Calculated properties

With DFT (PBEsol), we obtain for trigonal NbCrSi3C5 [P3m1, #156] a net spin moment of 0.14 μB/atom.

Calculations on tetragonal MgGeP2 (magnesium germanium phosphide) [I-42d, #122] (biaxially strained by +3% in the (001) plane, cell otherwise fixed) with SCAN (remark: doubtful) yield an electron effective mass m* of 0.37 m_e.

Calculations on monoclinic ordered Rb2Na0.5Li0.5BP2 [Cm, #8] (cell parameters taken from K4NaLiB2P4) with evGW0@r2SCAN yield a computed band gap Eg of 3.25 eV.

Calculations on tetragonal Ca2Ni4AgSb3 [P-4m2, #115] (cell parameters taken from Ca2Pd4AgSb3) with DFT (PBEsol) (remark: doubtful) yield a density of states within about 0.2 eV of the Fermi energy of 0.646 states/eV per atom.

Calculations on monoclinic HfTaNbWC4 [Cm, #8] (ε_[001] = -1.5%, uniaxial) with DFT (PBEsol) yield a V/N of 10.9 Å^3/atom.

Calculations on monoclinic RuPd5 [C2/m, #12] (ε_[100] = +1.6%, uniaxial) with r2SCAN meta-GGA yield a V/N of 14.8 Å^3/atom.

Calculations on cubic ordered Ga0.25Al0.75N [P-43m, #215] with DFT (PBEsol) (remark: without LO-TO splitting) yield a highest optical phonon frequency at Γ of 703 cm⁻¹.

When unstrained Bi2Te3 (R-3m) is measured, the band gap is 0.15 eV (0 K). With PBE0, we obtain for trigonal Bi2Te3 (bismuth telluride) [P-3m1, #164] ((0001) in-plane biaxial strain of +1%) a computed band gap Eg of 1.60 eV.

Calculations on monoclinic NbPd2CoSi4 [Pm, #6] with DFT-LDA (remark: doubtful: it includes the strain energy of another functional's geometry) yield a ΔHf of -0.51 eV per atom.

Calculations on cubic Pb3MgO [Pm-3m, #221] with HSE06 hybrid DFT yield a Voigt–Reuss–Hill shear modulus of 8.46 GPa, a VRH Young's modulus of 24.11 GPa, an elastic stiffness constant C11 of 92.34 GPa, an elastic stiffness constant C12 of 34.61 GPa, an elastic stiffness constant C44 of 2.47 GPa and a Poisson's ratio νH in the Hill approximation of 0.425.

With DFT (PBEsol), we obtain for TiVSnS6 [R3] (remark: doubtful: it includes the strain energy of another functional's geometry) a ΔHf of -0.81 eV per atom.

Calculations on AuBi [P21/m] with rMS-RPBEl yield a V/N of 24.0 Å^3/atom.